Calculated properties

| Crystal | Symmetry | Method | Result |
|---|---|---|---|
| SrMg9Ag2 | I41/amd | r²SCAN | free-carrier plasma energy without interband screening 3.79 eV; lowest unscreened intraband plasma energy over electric-field directions 2.90 eV; lowest plasmon excitation energy 9.70 eV; LSPR quality factor −ε′/ε″ (λ = 633 nm) 1.2; total solar absorptance of an opaque surface 22 %; luminous transmittance of a 10 nm thick film 26 % |
| hexagonal Ag2AlMg3Y3 | No. 189 | r²SCAN | free-carrier plasma energy without interband screening 3.82 eV; lowest unscreened intraband plasma energy over electric-field directions 3.08 eV; lowest plasmon excitation energy 11.84 eV; LSPR quality factor −ε′/ε″ (λ = 633 nm) 0.54; total solar absorptance of an opaque surface 35 %; luminous transmittance of a 10 nm thick film 28 % |
| monoclinic AgAuGaMg2 | No. 11 | r²SCAN | free-carrier plasma energy without interband screening 5.68 eV; lowest unscreened intraband plasma energy over electric-field directions 4.52 eV; lowest plasmon excitation energy 10.86 eV; LSPR quality factor −ε′/ε″ (λ = 633 nm) 0.82; total solar absorptance of an opaque surface 27 %; luminous transmittance of a 10 nm thick film 24 % |
| cubic CaCu2Y | No. 225 | r²SCAN | free-carrier plasma energy without interband screening 5.57 eV; lowest plasmon excitation energy 10.20 eV; LSPR quality factor −ε′/ε″ (λ = 633 nm) 0.26; total solar absorptance of an opaque surface 36 %; luminous transmittance of a 10 nm thick film 50 %; average interband dielectric loss factor ε″ over the 800–2500 nm band 15 |
| tetragonal AlAsNiPd4 | No. 123 | r²SCAN | free-carrier plasma energy without interband screening 3.12 eV; lowest unscreened intraband plasma energy over electric-field directions 2.94 eV; lowest plasmon excitation energy 15.95 eV; LSPR quality factor −ε′/ε″ (λ = 633 nm) 0.52; total solar absorptance of an opaque surface 35 %; luminous transmittance of a 10 nm thick film 23 % |
| Ni2Ge | P-1 | r²SCAN | free-carrier plasma energy without interband screening 4.30 eV; lowest unscreened intraband plasma energy over electric-field directions 3.21 eV; lowest plasmon excitation energy 19.22 eV; LSPR quality factor −ε′/ε″ (λ = 633 nm) 0.19; total solar absorptance of an opaque surface 41 %; luminous transmittance of a 10 nm thick film 29 % |
| monoclinic As2BiLa6S3 | No. 12 | r2SCAN+rVV10 | free-carrier plasma energy without interband screening 3.27 eV; lowest unscreened intraband plasma energy over electric-field directions 2.93 eV; lowest plasmon excitation energy 1.37 eV; transparency window width above the plasmon energy 0.09 eV; total solar absorptance of an opaque surface 62 %; luminous transmittance of a 10 nm thick film 57 % |
| monoclinic Ag8Au2Sn | No. 12 | r²SCAN | free-carrier plasma energy without interband screening 6.59 eV; lowest unscreened intraband plasma energy over electric-field directions 6.21 eV; LSPR quality factor −ε′/ε″ (λ = 633 nm) 2.2; total solar absorptance of an opaque surface 19 %; luminous transmittance of a 10 nm thick film 39 %; bandwidth of hyperbolic dispersion 0.00 eV |